Calculated properties

Task: estimate the optB88-vdW on rev-vdW-DF2 geometries result for an ordered monolayer of the phosphonic acid C4H11O3P (R-PO(OH)2 → RPO3* + H2, R = butyl) on pristine RuAl(110) (areal density 3.19 nm⁻², 2-molecule supercell) (remark: not checked against measurements; r2SCAN+rVV10's magnetism here may be an artefact; noisy by about 0.05 eV).
Answer: work function of the uncoated surface 4.92 eV

Task: estimate the r2SCAN+rVV10 on rev-vdW-DF2 geometries result for an ordered monolayer of the phosphonic acid C8H19O3P (R-PO(OH)2 → RPO3H* + ½ H2, R = octyl) on bare Cu(110) substrate (areal density 3.72 nm⁻², 1-molecule supercell) (remark: not checked against measurements).
Answer: work function of the uncoated surface 4.55 eV